Task: estimate the PET-OMAD-S (machine-learned potential) result for FeSi-type CoSi(001) (8.9 Å film).
Answer: surface energy σ 2.18 J/m^2

Task: estimate the AM05 result for BaMg2P2 (No. 164).
Answer: theoretical band gap 1.12 eV

Measurements on GaAs (F-43m) find an electron affinity of 4.07 eV (p-type).
Q: What does RPBE give for the (10-10) surface of wurtzite GaAs (P63mc) (10.6 Å film)?
A: The EA is 3.66 eV.

Q: What does SevenNet-0+D3(BJ) (machine-learned potential) give for In2TaSbO8 (No. 8)?
A: The Hill shear modulus is 33.14 GPa, the E_VRH is 88.87 GPa, the highest phonon frequency at q = 0 for the cell used in the calculation is 895.7 cm⁻¹, the ν_H is 0.341, the longitudinal sound velocity v_l (polycrystalline) is 4.421 km s⁻¹ and the polycrystalline transverse sound velocity is 2.172 km s⁻¹.

Task: estimate the PET-MAD-S 1.6 (machine-learned potential) result for CsRbAu2 (P4/mmm).
Answer: average volume per atom 36.4 Å^3/atom

Q: What does GGA-PBEsol give for LaBO3(010) (No. 62) (5.1 Å film)?
A: The surface energy σ is 1.29 J/m^2.

Q: What does GGA-PBEsol give for a film, in (110) orientation, of CoGa (about 12 Å thick, with Hf for the outermost Ga) (remark: doubtful)?
A: The maximum site-projected spin moment is 0.000 μB.

Q: What does GGA-PBE give for the (10-11) surface of BeF2 (P6222) (10.0 Å film)?
A: The theoretical band gap is 5.80 eV.